NiAl (Pm-3m), tensile loading in the [100] direction, uniaxial stress state | DFT-r2SCAN (remark: past the first instability in r2SCAN) | bond length d of the most stretched Ni–Ni pair at a tensile strain of 55%: 4.434 Å | bond length d of the most stretched Ni–Ni pair at a tensile strain of 57.5%: 4.505 Å | bond length d of the most stretched Ni–Ni pair at a tensile strain of 60%: 4.577 Å | bond length d of the most stretched Ni–Ni pair at a tensile strain of 62.5%: 4.648 Å | bond length d of the most stretched Ni–Ni pair at a tensile strain of 65%: 4.720 Å | bond length d of the most stretched Ni–Ni pair at a tensile strain of 67.5%: 4.791 Å
Ni (Fm-3m), under (111)[11-2] shear, all other stress components relaxed | DFT-PBEsol | length of the most stretched Ni–Ni bond at 14% shear strain: 2.618 Å | length of the most stretched Ni–Ni bond at 15.8% shear strain: 2.641 Å | length of the most stretched Ni–Ni bond at 17.5% shear strain: 2.666 Å
NiSi (Pnma), MnP-type, b < a < c, uniaxial tension along [101], all other stress components relaxed | DFT-r2SCAN | bond length d of the most stretched Ni–Ni pair at a tensile strain of 0%: 2.644 Å | bond length d of the most stretched Ni–Ni pair at a tensile strain of 1%: 2.664 Å | bond length d of the most stretched Ni–Ni pair at a tensile strain of 2.5%: 2.695 Å | bond length d of the most stretched Ni–Ni pair at a tensile strain of 3.1%: 2.711 Å | bond length d of the most stretched Ni–Ni pair at a tensile strain of 3.8%: 2.728 Å